First-principles data

compound & system & theory & remark & result \\
\hline
slab model of the monoclinic HfO2 (110) surface (P21/c, free-standing, 8 cation layers) & with 3 HCl taken up on each face per 38 Å² cell & r2SCAN+rVV10 & not checked against measurements & mean bond length of Cl bound to 1 cation (at the surface) 2.49 Å; mean Bader charge of Cl bound to 1 cation (at the surface) -0.66 e; mean bond length of Cl bound to 2 cations (at the surface) 2.56 Å; mean Bader charge of Cl bound to 2 cations (at the surface) -0.67 e; mean bond length of O bound to 3 cations (at the surface) 2.07 Å; mean Bader charge of O bound to 3 cations (at the surface) -1.29 e \\
polar o-phase (Pca21) Hf0.5Zr0.5O2 (101) film with 8 layers of metal ions and vacuum on both sides & polar axis c, Hf and Zr in alternate planes, with 3 HCl taken up on each face per 37 Å² cell & r2SCAN+rVV10 & not checked against measurements; it may have no barrier to the lower form; only metastable & mean bond length of Cl bound to 1 cation (at the polarization's negative face) 2.47 Å; mean Bader charge of Cl bound to 1 cation (at the polarization's negative face) -0.66 e; mean bond length of Cl bound to 2 cations (at the polarization's negative face) 2.59 Å; mean Bader charge of Cl bound to 2 cations (at the polarization's negative face) -0.67 e; mean bond length of O bound to 3 cations (at the polarization's negative face) 2.10 Å; mean Bader charge of O bound to 3 cations (at the polarization's negative face) -1.30 e \\
a free-standing (010) film of 10 cation layers cut from β (C2/m) Ga2O3 & indexed on a 12.2 × 3.0 × 5.8 Å cell, with 2 × (O replaced by 2 Cl) on each face per 69 Å² cell & r2SCAN+rVV10 & not checked against measurements & mean bond length of Cl bound to 1 cation (at the surface) 2.13 Å; mean Bader charge of Cl bound to 1 cation (at the surface) -0.57 e; mean bond length of Cl bound to 2 cations (at the surface) 2.35 Å; mean Bader charge of Cl bound to 2 cations (at the surface) -0.55 e; mean bond length of O bound to 2 cations (at the surface) 1.79 Å; mean Bader charge of O bound to 2 cations (at the surface) -1.25 e \\